Calculated properties

Formula & Symmetry & Case & Functional & Remark & Surface formation energy [J/m2] \\
\hline
S$_{23}$Zn$_{24}$ & Cm & (001) face & DFT-r2SCAN & may be polar & 0.76 \\
Ba$_4$Ce$_2$BiNbO$_{12}$ & R$\bar{3}$ & (10$\bar{1}$7) surface & DFT-r2SCAN & - & 0.69 \\
Bi2W2O9 & Pbcn & (110) surface & DFT-r2SCAN & perhaps lowered by a distortion & 0.63 \\
N$_7$Sn$_2$Zr$_8$ & P$\bar{3}$m1 & (0001) face & r²SCAN+rVV10 & - & 0.34 \\